Simulation summary

* aluminum tetraoxycarbide (Cmc2_1), O-on-C antisite: r2SCAN with HSE06 band edges zero-phonon line energy E_ZPL for capture of a hole by the defect with charge +1 2.99 eV, E_rel (h⁺ capture at q = +1) 1.73 eV, average vibrational quantum for hole capture by a center of charge +1 67 meV, Huang–Rhys factor (lower bound) for hole capture in the +1 charge state 26.1, classical hole capture barrier (q = +1) 0.23 eV, emission maximum assuming radiative hole capture by a center of charge +1 1.26 eV
* indium (I4/mmm), isolated P solute atom: DFT-r2SCAN (remark: it replaces In) solution enthalpy referenced to the pure solute element 0.93 eV, dissolution enthalpy under solute-saturated conditions 1.69 eV, relaxation volume ΔV_rel -6.8 Å³ per solute atom
* GaVO4 (Cmcm), interstitial H: r2SCAN with HSE06 band edges unpaired-electron count n_unp at a net charge of +1 0.00, unpaired-electron count n_unp at a net charge of 0 1
* (001)-oriented BaMgSi surface (Pnma), top layer Ba, then Si: DFT-r2SCAN (remark: The ionisation energy lies outside the usual range, so it may be wrong) specific surface energy 0.8 J m⁻²